DFT results

Ti6Re5Sn (Immm) was studied in DFT-r2SCAN, where its width of the hyperbolic range of photon energy equals 0.00 eV, its chroma C* equals 2, its lightness L* equals 79, its redness a* equals -1, its yellowness b* equals 2 and its least plasma energy over polarisations equals 3.01 eV.
Ca2 Ga3 Ge1 (P3m1) was studied in DFT-r2SCAN, where its width of the hyperbolic range of photon energy equals 0.08 eV, its chroma C* equals 7, its lightness L* equals 71.4, its redness a* equals 6, its yellowness b* equals -2 and its least plasma energy over polarisations equals 1.86 eV.
Within DFT-r2SCAN, CrB-type YGe (Cmcm) is found to have a width of the hyperbolic range of photon energy of 0.46 eV, a chroma C* of 5, a lightness L* of 71, a redness a* of -2, a yellowness b* of -4 and a least plasma energy over polarisations of 1.99 eV.
Hf1 N4 Ta3 (Pm-3m) was studied in DFT-r2SCAN, where its width of the hyperbolic range of photon energy equals 0.00 eV, its chroma C* equals 5, its lightness L* equals 96, its redness a* equals -1, its yellowness b* equals 5 and its least plasma energy over polarisations equals 9.99 eV.